| compound | case | method | remark | defect level (+7/+5) above EV of a-InGaZnO₄ [eV] | defect level (+7/-1) above EV of a-InGaZnO₄ [eV] | defect level (+5/+3) above EV of a-InGaZnO₄ [eV] |
|---|---|---|---|---|---|---|
| C-for-O substitution with extra H near the interface of a-SiO₂ capping a-InGaZnO₄ (model 2) | z = 3.7 Å into amorphous InGaZnO₄, with z = 0 at interface 1 | HSE | one site in one model; one charge is only metastable; the glass itself may hold the carrier; the passivant doesn't stay bonded at the defect; includes a wider rearrangement of the stack; an unsure charge correction; its depth differs with its charge; this method missed its lab check | 2.99 | 2.63 | 2.67 |